DFT results

## C2 adsorbed on the ZrAl₃(110) surface, D0₂₃ structure, Al-terminated
rev-vdW-DF2 results
shortest bond from adsorbate C to surface Al: 2.01 Å
shortest bond from adsorbate C to surface Zr: 2.40 Å
C-C bond length within the adsorbate: 1.32 Å

## CH₃CH₂CH₂CH* on Al/Cu-terminated η2-CuAl(001), Miller indices in the b < c < a setting
rev-vdW-DF2 results
shortest bond from adsorbate C to surface Al: 2.05 Å
longest C-C bond length within the adsorbate: 1.53 Å

## CH₃ adsorbed on Al-terminated RuAl(100) precovered with 3.1 cyclopentadienyl (Cp) per nm², supercell area of 1.61 nm²
rev-vdW-DF2 results
shortest bond from adsorbate C to surface Al: 2.03 Å
C-H bond length within the adsorbate: 1.10 Å